Calculated properties

Calculations on the reaction NH3* + Cl* → NH2* + HCl* on Rh(111) precovered with 6.0 Cl per nm² (1.01 nm² cell) with rev-vdW-DF2 (remark: not checked against measurements) yield a ΔE_rxn (species adsorbed separately) of 1.40 eV. Calculations on the loss of one N atom from adsorbed CH2N to the Mo(111) surface, leaving CH2* and N* with optB88-vdW//rev-vdW-DF2 (remark: not checked against measurements) yield a ΔE_rxn (species adsorbed separately) of -0.48 eV. Calculations on the loss of one H atom from adsorbed BHCl2 to the Co(0001) surface, leaving BCl2* and H* with RPBE//rev-vdW-DF2 (remark: not checked against measurements) yield a ΔE_rxn (species adsorbed separately) of 0.15 eV. With r2SCAN+rVV10, we obtain for the reaction O-Hf(NEt2)3* → O-Hf(NEt2)(NEtCHMe)* + HNEt2 (hydrogen transfer between ligands; following O-H* + Hf(NEt2)4 → O-Hf(NEt2)3* + HNEt2; the grafted Hf is bonded to one O and one OH of the surface) on α-cristobalite SiO2(101) with 4.9 single silanols per nm² (1.63 nm² cell) (remark: not checked against measurements) a reaction energy to infinitely separated products (best site among those sampled) of 2.40 eV. Calculations on the reaction cyclo[C(CHC)CHCHCHCH]* → CHCHCHC(CH)CHC* on Ru(0001) precovered with 3.9 O per nm² (surface cell area 1.02 nm²) with RPBE//rev-vdW-DF2 (remark: not checked against measurements; the layer rearranges into a higher form than its reference, and a lower one may exist) yield a ΔE_rxn (species adsorbed separately) of 0.71 eV. With r2SCAN+rVV10//rev-vdW-DF2, we obtain for SiH2Cl2* → SiHCl2* + H* on the Si-terminated C54-TiSi2(111) surface (remark: not checked against measurements) a ΔE_rxn (species adsorbed separately) of -0.47 eV. With r2SCAN+rVV10//rev-vdW-DF2, we obtain for the reaction Al(CH3CH(CH2)CH3)(CH2CHCH2)* → Al(CH3CH(CH2)CH3)* + CH2CHCH2* on Al/Rh-terminated RhAl(110) (remark: this method puts whole depositions too far uphill) a ΔE_rxn (species adsorbed separately) of -0.48 eV. With r2SCAN+rVV10//rev-vdW-DF2, we obtain for Ti(NH2)Br2(a) → Ti(NH)Br2(a) + H(a) on TiN(100)-N/Ti (remark: this method puts whole depositions too far uphill) a ΔE_rxn (species adsorbed separately) of 0.24 eV. Calculations on the reaction HMe-amd* → Me-amd* + H* on Si-terminated MnP-type RhSi(011) (axes b < a < c) (HMe-amd: N,N'-dimethylacetamidine, Me-amd: N,N'-dimethylacetamidinate) with RPBE//rev-vdW-DF2 (remark: not checked against measurements) yield a ΔE_rxn (species adsorbed separately) of -0.09 eV. Calculations on CH3NH* → CH2NH* + H* on the Mo/N-terminated β-Mo2N(001) surface with RPBE//rev-vdW-DF2 (remark: not checked against measurements) yield a ΔE_rxn (species adsorbed separately) of -0.06 eV. Calculations on the reaction NH3* + I* → NH2* + HI* on Si-terminated tetragonal MoSi2(112) with RPBE//rev-vdW-DF2 (remark: not checked against measurements) yield a ΔE_rxn (species adsorbed separately) of 1.24 eV. With r2SCAN+rVV10, we obtain for the reaction O-H* + HfCl4 → O-HfCl3* + HCl at a full inhibitor layer of butylamine (bound by BuNH2 + OH* → C4H10N* + H2O; 4.2 per nm²) on OH-terminated amorphous HfO2 (6.7 OH nm⁻²) (1.19 nm² supercell) (remark: not checked against measurements; one patch of a glass that a learned potential made) a ΔE_r for non-interacting reactants going to non-interacting products of -0.45 eV.